Computed values

At the r2SCAN level, RbMg(O2)3 in R-3 shows a calculated E_g (direct) of 0.88 eV. According to HSE06, Li2BaSiSe4 in I-42m has a calculated E_g (direct) of 2.81 eV. Experimentally, Li2BaSiSe4 (I-42m) has a band gap of 2.47 eV (tetragonal). According to HSE06, Nd2Dy4O9 in Cm (remark: 4f levels left out) has a calculated E_g (direct) of 5.42 eV. According to HSE06, SrPbSiO3(SeO3) in Cm has a calculated E_g (direct) of 5.02 eV. According to HSE06, BiOF in R-3m has a calculated E_g (direct) of 4.43 eV. When BiOF (matlockite (PbFCl) type, P4/nmm) is measured, the band gap is 3.6 eV. At the r2SCAN+U level, MgMnFeO4 in Imma shows a calculated E_g (direct) of 1.24 eV. According to HSE06, Ag2AuSbS3 in Cc has a calculated E_g (direct) of 2.27 eV. According to HSE06, elpasolite Rb2KScF6 in Fm-3m has a calculated E_g (direct) of 8.79 eV. According to HSEsol, MgPo in P6_3mc has a calculated E_g (direct) of 1.82 eV, a mass density of 5.37 g cm⁻³ and a formation energy ΔE_cp relative to the most competing phases of -349 meV per atom. Experimentally, MgPo (NiAs type, P63/mmc) has a density of 6.7 g/cm³ (calculated from lattice parameters). According to r2SCAN+U, CsCrF3 in P4/mbm has a calculated E_g (direct) of 2.55 eV. According to HSE06, BaAs2O6 in P-31m has a calculated E_g (direct) of 5.83 eV. At the r2SCAN level, Li2MgV3O8 in P4_332 shows a calculated E_g (direct) of 0.69 eV. According to HSE06, CsBF4 in I41/amd has a calculated E_g (direct) of 10.20 eV. At the HSE06 level, Na2RuTaO6 in P2_1/c shows a calculated E_g (direct) of 1.56 eV and a mass density of 6.27 g cm⁻³. At the HSE06 level, K2LiAsS4 in I-42m shows a calculated E_g (direct) of 3.20 eV. According to HSE06, ZnBeGe2N4 in I-4 has a calculated E_g (direct) of 3.86 eV.